First-principles data

Crystal & Space group & Case & Functional & Remark & Mean interatomic distance between manganese and its 12 nearest neighbouring atoms [Å] \\
\hline
orthorhombic MnFeCo$_{6}$ & Pmm2 & 2 + 2 superlattice & PBE & doubtful & 2.484 \\
orthorhombic MnFeCo$_{2}$Pd$_{2}$Ni$_{2}$ & Pmmm & 1 + 1 superlattice & PBEsol & - & 2.574 \\
orthorhombic Fe$_{2}$MnCoPd$_{2}$Ni$_{2}$ & Pmmm & 1 + 1 superlattice & PBEsol & - & 2.587 \\